AM05 gives InGa4As5 (Imm2) (+1% biaxial strain in the (001) plane) an elastic strain energy of 1.542 meV/atom and a mean in-plane normal stress in the tension-positive convention of 0.985 GPa.